Simulation summary

Compound & System & Method & Remark & Polarization reversal barrier [meV per formula unit] \\
\hline
wurtzite AlN with Mg on 25% of the cation sites and Ta on 12.5% of the cation sites & (0001) film at +1% biaxial strain, one quasi-random Al30Mg12Ta6N48 cell, lowest unconstrained path found for polarization reversal in 48 formula units & PBEsol & not checked against measurements & 58.1 \\